Simulation summary

According to harmonic transition-state theory on optB88-vdW//rev-vdW-DF2, the elementary step Ru(PF₃)₂* + * → Ru(PF₃)* + PF₃* on Ru(0001) (remark: the same calculation in rev-vdW-DF2 missed its lab check on barriers; an earlier saddle may be higher) has a log₁₀ of the forward rate constant kf (s⁻¹) at 200 °C of 8.8, a log₁₀ of the forward rate constant kf (s⁻¹) at 300 °C of 9.4 and a log₁₀ of the forward rate constant kf (s⁻¹) at 400 °C of 9.9.